Calculated properties

Compound	System	Functional	Remark	Energy of the transition state less that on the clean surface, both relative to the gas [eV]
reaction RhCp(CO)2* → Rh(CO)2* + (Cp)* on Rh(211) precovered with 1.7 (Cp) per nm²	periodic surface cell of 1.78 square nanometres	rev-vdW-DF2	this method missed its lab check on clean surfaces' barriers; the layer rearranges into a higher form than its reference, and a lower one may exist; the search may have missed a lower arrangement of the layer; the clean surface's value is doubtful	0.80